According to GGA-PBEsol, a free-standing 2D crystal of diantimony trisulfide has an electron affinity (EA) of 5.18 eV.

At the HSE03 level, a free-standing 2D crystal of tungsten(IV) oxide shows an electron affinity (EA) of 5.01 eV.